| Formula | Symmetry | System | Method | Remark | E_surf [J/m^2] |
|---|---|---|---|---|---|
| Li₂MgO₂ | Ibca, no. 73 | (110) facet | r2SCAN | - | 1.27 |
| NaNi₂ScO₆ | Cc, no. 9 | (001) facet, NM calculation | r²SCAN+U+rVV10 | - | 0.54 |
| Pa₃BrO₈ | C2/m, no. 12 | (203̄) facet | r²SCAN+rVV10 | - | 0.72 |
| V₂SiSe₂ | P3̄m1, no. 164 | (0001) facet | r2SCAN | - | 0.06 |
| Cu(NO3)2 | Pbca | (011) surface | r²SCAN+U+rVV10 | - | 0.29 |
| Ti₇Al₁₃ | P4/mmm, no. 123 | (100) facet | r2SCAN | - | 1.74 |
| CuBi | Pmma, no. 51 | (001) facet | r2SCAN | - | 0.09 |
| Rb₄TiO₄ | C2/c, no. 15 | (111̄) facet | r2SCAN | - | 0.38 |
| Fe₂GaV₃O₁₂ | P1̄, no. 2 | (001) facet | r²SCAN+U | - | 0.62 |
| CdIn₃GeN₅ | P2₁, no. 4 | (101̄) facet | r2SCAN | - | 1.48 |
| Ba4Zn4Ge19 | R3c | (10-14) surface | r2SCAN | may be polar | 0.75 |
| MgV₂O₆·2H₂O | C2/m, no. 12 | (311) facet | r²SCAN+rVV10 | - | 0.50 |